reaction Al(N(CH3)2)3F* → Al(N(CH3)2)2F* + N(CH3)2* on Al-terminated γ-TiAl(110) by optB88-vdW//rev-vdW-DF2 (remark: this method puts whole depositions too far uphill) → reaction energy for separately adsorbed reactants and products -0.51 eV
the gas-phase abstraction RhCl3 + CH3 → RhCl2 + CH3Cl by PW6B95-D3(BJ)//ωB97X-D3(BJ) (remark: the same calculation in ωB97M-V missed its lab check on activation energies; a ground state's spin is unsure) → transition-state enthalpy at 298 K (relative to the separated reactants, doublet path, step 1 of 2) -84.8 kJ/mol
amorphous indium gallium zinc oxide with an atomic ratio of In:Ga:Zn = 10:1:1, Zn atom (bonded to 4 O at 1.89 to 2.24 Å), pristine, quenched model 2 by r2SCAN with semicore states (remark: such values missed their lab check; a learned potential made the glass) → ⁶⁷Zn quadrupole coupling constant (C_Q) 30.6 MHz
ion-pair production in the gas phase (e + GaH(OH) → GaH⁺ + OH⁻ + e) by ωB97M-V//ωB97X-D3(BJ) (remark: not checked against measurements) → 0 K thermochemical limit for the reaction 9.59 eV